First-principles data

TiTaNbRh (F-43m, no. 216), (110)-oriented surface, 4.5 Å thick film
functional: PBEsol+DMFT
computed energy gap: 0.0 eV

Ca4Co4B3C (I4mm)
functional: OFR2
density of states N(E) averaged over approximately E_F ± 0.4 eV: 0.469 states/eV per atom